Calculated properties

AlH(CH3)2/RhAl(110) with mixed Al/Rh termination / rev-vdW-DF2 (remark: a bond is so stretched that an adsorbate may be little more than its pieces) / smallest bond length between Al of the adsorbate and Rh of the surface 2.62 Å / shortest bond from adsorbate Al to surface Al 3.01 Å / smallest bond length between H of the adsorbate and Rh of the surface 1.64 Å / adsorbate Al–C bond length 1.99 Å
Al(NMe2)3 adsorbed on bare Rh(111), adsorbed as the whole molecule, 1.01 per square nanometre / rev-vdW-DF2 / shortest Al_ads–Rh_surf bond distance 2.52 Å